DFT results

According to ωB97X-D3(BJ), gaseous V(NEtMe)3 (name: tris(ethylmethylamido)vanadium) has a minimum center–ligand bond length r(V–N) of 1.874 angstrom, a longest centre–ligand distance r_max(V–N) of 1.882 angstrom, a minimum N-V-N angle of 114 ° and a widest N–V–N angle of 119 °.